Simulation summary

amorphous InGaZnO4, In atom (bonded to 5 O at 2.02 to 2.40 Å), defect-free, quenched sample 8 | r2SCAN with semicore states (remark: such values missed their lab check, which had only other elements; a learned potential made the glass) | C_Q(¹¹⁵In): 336 MHz